Calculated properties

1. amorphous Ga-Zn mixed oxide with a molar Ga-to-Zn ratio of 2:1, O atom (bonded to 3 Ga; 3.27 Å from the defect) at an O vacancy holding two H (charge +2; as one H on metal and a hydroxyl; the missing O was bonded to 2 Ga and 2 Zn; nearest metals Ga at 1.9 Å, Zn at 1.9 Å, Ga at 2.4 Å, Zn at 2.5 Å and Zn at 3.3 Å): HSE06 on r²SCAN geometries (remark: such values missed their lab check; a learned potential made the glass) NQCC C_Q for ¹⁷O 5.18 MHz
2. cubic BN, Hᵢ–V_N complex, charge +1, spin 1/2, about C3v symmetry, nucleus: B with 1 H at 1.22 Å and 3 N at 1.54 Å, 1.22 Å from the atom with the most spin: PBEsol on HSE06 geometries isotropic hyperfine parameter a for ¹¹B 123 MHz, ¹¹B anisotropic hyperfine constant b (A∥ = a + 2b) 18.1 MHz, e²qQ/h for ¹¹B -0.62 MHz, Voronoi spin population of the atom 0.125 electrons
3. interstitial O in a-InGaZnO₄ at a reduced density of 5.24 g/cm³, at a site where it rests at charge 0 as a peroxide ion, with O bonded to Ga at 1.89 Å, Zn at 2.11 Å, and O bonded to Ga at 1.93 Å, Zn at 2.18 Å, Fermi level at the conduction band minimum, against ½O2: r²SCAN (remark: a learned potential made the glass; not checked against measurements, and a related check on crystals missed; one site in one model; includes a lasting rearrangement of the glass) defect formation energy E^f[X^q] for q = -2 -1.40 eV
4. isolated Mn adatom on Cu(110): transition-state theory on r²SCAN+rVV10 (remark: this method missed its lab check on barriers) hop frequency per pathway in the second easiest direction at 25 °C 4.1e-06 s⁻¹, hop frequency per pathway in the second easiest direction at 100 °C 0.017 s⁻¹, hop frequency per pathway in the second easiest direction at 250 °C 220 s⁻¹, hop frequency per pathway in the second easiest direction at 400 °C 41000 s⁻¹
5. forward step Ti(N(CH₃)₂)2(NH₃)Cl₂* → Ti(N(CH₃)₂)2(NH₃)Cl* + Cl* over N/Ti-terminated TiN(100): rev-vdW-DF2 (remark: this method puts whole depositions too far uphill) reaction energy with each species adsorbed separately 1.00 eV
6. wurtzite GaN in P63mc, B on Ga's site next to P on N's site, charge 0, Cs symmetry, atom: the defect's B, with 3 N and 1 P as neighbours: r²SCAN highest local vibrational mode (LVM) frequency with only this atom allowed to move 754 cm-1, single-atom vibrational frequency along the axis of intermediate stiffness with all other atoms frozen 615 cm-1, ν̃_E (softest axis, all other atoms fixed) 600 cm-1
7. near-interface Si dangling bond with three Si back-bonds at SiO₂/Si(001) in model 3, 0.8 Å into the Si from interface 2, total charge 0, reaction: Si• + H2O → Si-OH + H: HISS (remark: one path at one site in one model; the bonds that change differ from those named; the released atom ends up bonded, not free; the reactants have a lower arrangement; not checked against measurements) initial-state energy, EIS, with the lone neutral dangling bond and H₂O in the gas phase as the energy zero 0.14 eV
8. 2H-MoS₂ in P6₃/mmc, V_S center, net spin 0 μB at charge 0 and 1 μB at charge -1: r²SCAN (remark: may be a broken-symmetry spin state; such barriers missed their lab check, and real ones can be far lower) nonradiative electron capture barrier in the Marcus approximation, charge state 0 before capture 0.26 eV, classical barrier for hole capture at charge state -1 (configuration-coordinate diagram) 1.93 eV, Marcus hole-capture barrier, q = -1 1.01 eV
9. Ru(acac)2(CO)2 adsorbed on Ru(0001) precovered with 5.7 CO per nm², 1.59 nm² cell, acac: acetylacetonate: rev-vdW-DF2 d_min(Ru_ads-Ru_surf) 2.92 Å, shortest adsorbate-to-substrate H–Ru bond distance 1.93 Å, shortest adsorbate-to-substrate O–Ru bond distance 2.08 Å, shortest adsorbate-to-substrate C–Ru bond distance 1.94 Å, maximum C-H bond length within the adsorbate 1.16 Å, r_max(C–C), adsorbate-internal bonds 1.50 Å
10. reactant complex of the gas-phase protolysis TiCpCl3 + N2H4 → Ti(NH2NH)Cl3 + CpH, singlet: ωB97X-D3(BJ) separation of the hydrogen and carbon atoms between which the reaction forms a bond 2.83 Å, Mayer bond order for the hydrogen–carbon bond established in the course of the reaction 0.00
11. O interstitial near the amorphous Al₂O₃/amorphous SiO₂ interface, 5.5 Å into the amorphous Al2O3 from interface 2, bonded to 1 O at charge +2, bonded to 2 Al at charge -2: HISS (remark: one site in one model; shallow levels aren't counted; includes a wider rearrangement of the stack; the defect moves or rebonds away from this site; its depth differs with its charge) thermodynamically stable charge state with EF at the valence band maximum of amorphous Al₂O₃ 2 e, equilibrium charge state at EF = EC in a-Al₂O₃ -2 e
12. single H atom on the Rh(111) surface bearing 2.5 CH3C5H4 per nm², 1.57 nm² cell: rev-vdW-DF2 (remark: this method missed its lab check on clean surfaces; the clean surface's cell may differ in width) change in adsorbate binding energy from the clean surface (positive = weakened, negative = strengthened) 0.11 eV
13. aqueous reaction [Ge(OH)₅]⁻ + C₃H₆O₃ → [Ge(C₃H₄O₃)(OH)₃]⁻ + 2 H₂O, ligand, in any protonation state: L-lactate: ωB97M-V/C-PCM//B3LYP-D4 with no outer waters (remark: not checked against measurements, and ωB97M-V/SMD's mean absolute error on binding constants is 9.3 log units) common logarithm of the reaction equilibrium constant at 25 °C 12.6
14. wurtzite AlN in P63mc, O on N's site next to Ti on Al's site, charge +1, spin 1/2, about Cs symmetry, nucleus: Ti with 3 N at 1.94 to 2.07 Å and 1 O at 2.10 Å, part of the defect and with the most spin: PBEsol on HSE06 geometries (remark: transition-metal guests' couplings missed their lab check; the orbital term is left out, and may be large) ⁴⁷Ti anisotropic hyperfine coupling b (A∥ = a + 2b) 14.1 MHz
15. initially bare InP(110), after adsorbing 5.4 Cl per nm², 1.47 nm² cell: r²SCAN+rVV10 (remark: a rebuilt layer, which a real surface needn't reach; from a provisional projection) average ICOHP of the intact In–P back bonds after modification for a lifted surface In atom bonded to 2 added Cl -4.02 eV
16. amorphous In-Ga-Zn oxide (In:Ga:Zn = 10:1:1), O atom (bonded to 3 In; 2.75 Å from the defect) at interstitial H (charge -1; as a hydroxyl; nearest metals In at 2.7 Å, In at 2.8 Å, Zn at 2.9 Å, In at 3.2 Å and In at 3.3 Å): LAK on r²SCAN geometries (remark: such values missed their lab check; a learned potential made the glass; it may ionize in a larger cell; metals trap two of the electrons, and in HSE06 such forms are almost never as stable as charge +1) NQCC C_Q for ¹⁷O 3.84 MHz
17. sinoite (Si₂N₂O), Al_Si–Al_Si complex, charge -1, spin 1/2, about C1 symmetry, nucleus: Si with 1 O at 1.63 Å and 3 N at 1.71 to 1.73 Å, 4.33 Å from the atom with the most spin: PBEsol on HSE06 geometries Voronoi spin population of the atom 0.002 electrons
18. hydroxylated (1̄11) face of monoclinic-phase ZrO₂ with bridge-bonded OH at an areal density of 4.5 nm⁻², band of the O-H stretch of OH bonded to Hf and two Zr (one mode per cell) at the reacting site before the step O-HfCl3* + H2O → O-HfCl2(OH)* + HCl (earlier: HfCl4 binds at O-H and loses Cl as HCl), 1.3 nm² cell: r²SCAN+rVV10 average bond length for the stretching mode 0.967 Å, axial component of the bond's Cartesian interatomic force constant 47.0 eV/Å²
19. the gas-phase dissociative ionization e⁻ + Zr(NMe2)(OH)3 → Zr(NMe2)(OH)2⁺ + OH + 2 e⁻: CCSD(T)//ωB97X-D3(BJ) (remark: not checked against measurements) thermodynamic threshold energy at 0 K 11.26 eV
20. isolated Zn adatom on Au(111): GGA-PBEsol (remark: the same calculation in r2SCAN+rVV10 missed its lab check on metal adatoms) ΔE_ads from the free atom (negative = exothermic) -1.391 eV
21. MgCp2 adsorbed on chlorinated rutile TiO2(110), with 2.6 terminal Cl and 2.6 bridging Cl per nm², coverage 0.87 per nm², intact: rev-vdW-DF2//r²SCAN+rVV10 (remark: not checked against measurements; depends on the slab's thickness) energy of adsorption, negative when adsorption is favorable -0.82 eV
22. α-cristobalite SiO2(101) with 4.9 single silanols per nm², band of the Si-O stretch of O bonded to Hf and Si (one mode per cell) at the reacting site after the step O-H* + Hf(MeCp)2Me(OMe) → O-Hf(MeCp)2Me* + MeOH, 1.6 nm² cell: r²SCAN+rVV10 (remark: the product may have lower forms) average bond length for the stretching mode 1.598 Å, axial component of the bond's Cartesian interatomic force constant 28.2 eV/Å², relative contribution of the named vibration to the band 74 %
23. SiO₂ on a 4H-SiC(112̄0) substrate, C atom (bonded to 1 C at 1.56 Å and 3 Si at 1.92 to 1.95 Å; 1.7 Å from the defect's centre; 5.5 Å into the 4H-SiC from the interface) at a Si vacancy (charge +1; spin moment 1 μB; 6.8 Å into the 4H-SiC from the interface) in a stack: r²SCAN ΔSCF on HSE06 geometries (remark: atoms' shifts narrowly missed their lab check; one small model of the interface; the mean of any spin-split line; atoms move off their sites) C 1s CLS vs. the mean BE inside defect-free 4H-SiC 1.08 eV
24. monolayer SiGeS₂ in the SnS structure, Si and S on top, Ge and S at the bottom, in a form that is relaxed from a start with the two planes slid opposite ways, and the metals close together between the chalcogens, on the polar form's lattice: r²SCAN (remark: not checked against measurements; the gap closes away from the polar form, so it's sensitive to the k-mesh) energy difference ΔE relative to the polar phase -144.49 meV per 4-atom cell